At the r²SCAN+rVV10 level, Sr<sub>3</sub>As<sub>8</sub>P<sub>6</sub> [#14] shows a calculated energy band gap of 1.55 eV.
According to DFT (r2SCAN), CH<sub>3</sub>O<sub>2</sub>N [#2] (element: O) has an average screening-induced shift of the oxygen 1s level of 3.29 eV.
According to r²SCAN, of the electrons alone, at long wavelengths, LiMgBO3 [P63/m] has a refractive index (RI) of 1.632 and a birefringence δ of 0.037.
According to DFT (r2SCAN), AgBr [#194] has a density ρ of 6.39 g/cc, a formation energy ΔE<sub>cp</sub> relative to the most competing phases of -50 meV per atom and an E<sub>coh</sub> per atom of 2.55 eV/atom. In experiments on AgBr (Fm-3m), the density is 6.48 g/cm³ (298 K). In experiments on AgBr (NaCl type, Fm-3m), the cohesive energy is 118.7 kcal/mol.
According to DFT (r2SCAN), In<sub>2</sub>Y<sub>5</sub>As [#40] has a V/N of 27.7 Å^3/atom.
According to r²SCAN, for the best-conducting or the mean polarisation, BiCu [#51] has a lowest plasmon excitation energy (polarization-averaged or polarized along the best-conducting direction) of 13.38 eV.
At the DFT-PBEsol level, GaZnLi [#156] (wavelength: 300, thickness: 10) shows a yellowness (b*) of -2, a C* of 2, a solar absorptivity of a planar surface of 19 %, a visible light transmittance of a film 10 nm thick of 21 %, a bandwidth of hyperbolic dispersion of 0.00 eV and an absolute reflectance anisotropy between polarizations at 300 nm of 20 points.
At the r²SCAN+rVV10 level, ThMgH6 [R-3m] shows a V/N of 9.5 Å^3/atom.